A random alloy of In0.75La1.25O3 (Ia-3) was studied in HSE06 (remark: The cell didn't keep the structure that is given, since its atoms moved up to 0.9 Å from their sites, so its values are those of a distorted form), where its theoretical SOC-corrected band gap equals 3.85 eV. The (111) surface of half-Heusler YPdBi (F-43m) (ending in Y over Pd, from the bulk band edges) was studied in HSE06, where its ionization energy equals 3.12 eV. Within DD-RSH-CAM, substitutional lithium on the calcium site (Li_Ca) in C12H16CaK2N12O16 (C2/m) (remark: further charges may be stable) is found to have a (-/0) defect level above the top of the valence band of 2.06 eV and a (-/0) defect level below the bottom of the conduction band of 6.72 eV. The sulfur vacancy (V_S) in Ag2GaAlS4 (I-4) was studied in r2SCAN with HSE06 band edges, where its (0/2+) defect level above the top of the valence band equals 0.80 eV, its (0/2+) defect level below the bottom of the conduction band equals 1.90 eV, its (-/0) defect level above the top of the valence band equals 2.16 eV, its (-/0) defect level below the bottom of the conduction band equals 0.55 eV, its (2-/-) defect level above the top of the valence band equals 2.70 eV and its (2-/-) defect level below the bottom of the conduction band equals 0.01 eV. Within r²SCAN, the (100) Y2Cu2O5 surface (Pnma) (top layer CuO2, then CuO2 and Y4O2) is found to have a Cu surface-atom displacement along the outward normal, referenced to the slab center of -0.30 Å and an O surface-atom displacement along the outward normal, referenced to the slab center of -0.19 Å. The (001) surface of Sc2Mg2PdPt2Zn (P-4m2) (ending in half a plane of PtZn over ScMg) was studied in r²SCAN, where its work function φ equals 3.90 eV. The (001) surface of UReC2 (Pnma) (ending in C over U) was studied in r²SCAN, where its work function φ equals 4.25 eV. the (110) Ca3Mn2Si3O12 surface (I4_1/a) (top layer a half-occupied layer of O, then 3 O and, on the other side, top layer a half-occupied layer of O, then Mn4O4) was studied in r2SCAN+U, where its mean E_surf equals 1.46 J m-2, its offset of occupied surface levels above the VB edge equals 0.15 eV, its unoccupied surface-state position below the conduction band edge equals 0.35 eV and its average tensile surface stress (τ_11 + τ_22)/2 equals -0.8 N/m. Within r2SCAN+rVV10, the (0001) surface of Bi6MnSe10 (R-3m) (ending in Se over Bi, Se, Bi, Se, Se, Bi and Se) is found to have an atom-projected moment m of the Mn atoms closest to the surface of 4.46 μ_B. The carbon-zinc pair (C_N–Zn_Ga) in hexagonal GaN was studied in r²SCAN, where its association energy (energy cost of separating the pair) for (C_N–Zn_Ga)′ formed from C_N× + Zn_Ga′ equals 0.40 eV and its association energy (energy cost of separating the pair) for (C_N–Zn_Ga)′′ formed from C_N′ + Zn_Ga′ equals -0.83 eV. Within r2SCAN with HSE06 band edges, Cl on O's site in Sc2(SeO3)2(SeO4) (P21/c) (site 4e at 0.23 0.53 0.48, in equilibrium with the phases into which the crystal would decompose) is found to have an energy of formation for net charge +1 with the electron chemical potential at the VBM of -0.09 eV, an energy of formation for net charge 0 with the electron chemical potential at the VBM of 2.44 eV and an energy of formation for net charge -1 with the electron chemical potential at the VBM of 5.87 eV. Within HSE06, the magnesium-nitrogen pair (Mg_Zr–N_O) in m-ZrO2 (remark: Mg_Zr–N_O(+5) has rearranged away from the named sites; Mg_Zr–N_O(+5) may not be converged; shallow levels aren't counted) is found to have a maximum stable defect charge q of 5 e. Within r2SCAN+rVV10, a random alloy of Mo0.25W0.75Se2 (P6_3/mmc) is found to have a mean first-shell distance R for Mo–Se pairs of 2.53 Å and a mean first-shell distance R for W–Se pairs of 2.53 Å. A random alloy of AgInSe0.75S1.25 (I-42d) was studied in r2SCAN+rVV10, where its atomic volume equals 25.4 A^3/atom. Substitutional bromine on the chlorine site (Br_Cl) in LiNb6Cl19 (Pmma) (site 2f at 0.25 0.5 0.58, in the growth that favours it most) was studied in r2SCAN+rVV10 with HSE06 band edges, where its energy of formation for net charge 0 with the electron chemical potential at the VBM equals 0.11 eV. the (110) V3Fe surface (Pm-3n) (top layer a half-occupied layer of V, then V and Fe) was studied in r²SCAN, where its E_surf equals 3.01 J m-2.